1. bare (10-10) face of AlN, Mo atom (bonded to 6 C) of intact adsorbed Mo(CO)6, at a coverage of 1.08/nm²: HSE06 ΔSCF on r2SCAN+rVV10 geometries (remark: its lab check passed, but had no case like this; its calibration, in a metal, may not carry over; a bond of the surface opens; less sure for a transition metal in a compound) E_B(Mo 3d5/2) (adsorbate-free surface E_vac = 0, calibrated to one experimental line) 232.36 eV
2. reaction Hf(CH3O)(MeCp)2(CH2)* → Hf(CH3O)(MeCp)2* + CH2* on Hf/N-terminated HfN(100): harmonic transition-state theory on optB88-vdW//rev-vdW-DF2 (remark: the same calculation in rev-vdW-DF2 missed its lab check on barriers; only an estimate, as no saddle converged) log10 of the forward rate coefficient in s⁻¹ at 200 °C 0.4, log10 of the forward rate coefficient in s⁻¹ at 300 °C 2.9, log10 of the forward rate coefficient in s⁻¹ at 400 °C 4.6, common logarithm of the rate constant of the back reaction in s⁻¹ per site, at 300 °C and unit coverages 6.7
3. clean 2×1-reconstructed Ge(001) surface, band of the antisymmetric P-H stretch of PH2 bonded to Ge (one mode per cell) at the reacting site after the step PH3(g) → PH2* + H* (at the two atoms of one dimer (bare Ge and bare Ge)), A_cell = 2.6 nm²: r2SCAN+rVV10 (remark: the product may have lower forms) average interatomic distance in the bonds that stretch 1.424 Å, Cartesian interatomic force constant along the bond 19.5 eV/Å²
4. zinc-blende GaAs (F-43m), K migration by the interstitial mechanism, path: the lowest for long-range travel, charge +1: PBEsol E_mig 1.03 eV
5. Ru(0001)-(2×2) with 0.25 ML of O in hcp sites, intact adsorbed GaCl3, at a coverage of 0.99/nm²: r2SCAN on r2SCAN+rVV10 geometries (remark: at best metastable, as a reacted form is lower) work function with the adsorbate present 5.74 eV
6. clean amorphous HfO2 after addition of HCl at 0.8 nm⁻², recoil ejection of HfCl from the surface, entire HfCl fragment knocked perpendicularly away from the surface, initially held by 5 Hf–O bonds with its Hf atom 2.21 Å lower than the highest atom, lateral cell area 1.19 nm², 0 K: r2SCAN molecular dynamics (remark: not checked against measurements; may be off, as the trajectory didn't conserve energy well; a learned potential made the glass) kinetic energy left in the outward centre-of-mass motion of HfClO2 once free of the surface, estimated for a recoil of 25.37 eV 0.05 eV
7. RhAl (rhodium aluminide) (Pm-3m, cubic), randomly distributed Si_Al substitutional defects, 2.8 defects per 100 lattice sites, i.e. 6% of the Al sublattice: LDA on PBEsol geometries DOS at E_F 0.35 states/(eV atom)
8. fcc Ag(111) / bcc W(110) junction, bottom-up, matched 14:15 in-plane cells, ≤ 1.6% lattice strain, aligned close-packed directions: r²SCAN (remark: an idealized interface) net Bader charge per unit area of the lower Ag -1.8 e/nm², electrons lost per unit area by the upper W (Bader analysis, negative if gained) 1.8 e/nm²